Computed values

hybrid DFT (HSE06) predicts that Ni3Ti-type Pd3Zr has a calculated band gap of 0.00 eV. HISS gives the (100) surface plane of orthorhombic Y3GeTe2 [Immm, orthorhombic] (4.2 Å thick film) a calculated band gap of 0.00 eV.